Calculated properties

[MS-B86bl] Al2NP in Pmn2_1: mean electron mass = 0.26 electron masses
[PBEsol] LiKMoO4 in I-4 (remark: doubtful): mean electron mass = 3.43 electron masses
[mTASK] ZnCdMgSe3 in Cm: mean electron mass = 0.22 electron masses
[r2SCAN] Al5P3Se3 in Pmm2: mean electron mass = 0.38 electron masses
[TPSS] BiMg2AsP2 in P1: mean electron mass = 0.17 electron masses
[PBEsol] BiNa2OF5 in I4mm: mean electron mass = 0.84 electron masses
[LDA] MoWPbSrO8 in I-4: mean electron mass = 1.36 electron masses
[GAM] Na2TlNbO4 in I-42m: mean electron mass = 0.69 electron masses